1. W substituting for Ir at the coincidence interface of IrAl(110) with O-terminated α-quartz SiO2(0001), substituting on the most open Ir site, one solute atom per 1.27 nm², matched at 10:6 surface cells, rotated by 0°, SiO2 strained by 1.4% and -0.6%: r2SCAN (remark: not checked against measurements; an idealized interface, with no sites tried inside the SiO2; the partner has distorted; the host has moments that may be an artifact) segregation energy from a substitutional site in bulk IrAl (negative if bound) -2.88 eV
2. W substituting for Ir at the Σ5 (310)[001] symmetric tilt grain boundary in CsCl-type IrAl, substituting for Ir 2.1 Å from the boundary plane, one solute atom per 0.85 nm²: r2SCAN (remark: not checked against measurements) segregation energy from a substitutional site in bulk IrAl (negative if bound) 0.86 eV